- tetragonal AlInP2 in #115: PBE minimum optical phonon frequency ω_min at the Γ point (imaginary modes negative) 99.67 cm^-1